DFT results

crystal, system, functional, remark, result
InGaZnO4 with an amorphous structure, "O atom (bonded to 1 In and 2 Ga; 2.76 Å from the defect) at interstitial H (charge +1; as a hydroxyl; nearest metals Ga at 2.4 Å, Ga at 2.5 Å, In at 2.5 Å, In at 2.6 Å and Zn at 3.3 Å)", LAK on r2SCAN geometries, such values missed their lab check; a learned potential made the glass, quadrupole coupling C_Q of ¹⁷O 3.69 MHz
"heavily carbon-doped SiGe (F-43m, 1.5×10²¹ dopant atoms/cm³ on 6.25% of the germanium sites)", "ordered alloy, neutral dopants in a periodic supercell, undoped r2SCAN lattice parameters, without SOC", LAK on r2SCAN geometries, not checked against measurements, computed band gap of the undoped host 1.112 eV
α-cristobalite SiO2(101) with 2.4 OSiMe3 and 2.4 OH per nm², "surface C atom (bonded to 3 H, and to F of the adsorbate; 1.5 Å above the adsorbate-free surface's top heavy atom) beside reacted ClF3 (split into CH3Cl (with CH3 from the slab, with no bond to the surface), CH3F (with CH3 from the slab, with no bond to the surface) and 2 × F (on Si)), coverage 0.61 per nm²", HSE06 ΔSCF on r2SCAN+rVV10 geometries, "its lab check passed, but had no case like this; one of several forms of this termination; other products may be lower", "core-level C 1s binding energy (from the vacuum level of the adsorbate-free surface, calibrated to one measured line) 292.12 eV"
cyclo[CH(SiCl2)CHCHCHCH](ads) → Cp(ads) + SiCl2(ads) on the Si-terminated (111) surface of C54-TiSi2, -, harmonic transition-state theory on rev-vdW-DF2, this method missed its lab check on barriers; the surface itself rearranges, "log10 of the backward rate constant in s⁻¹ (300 °C, per site at unit coverages) 9.0"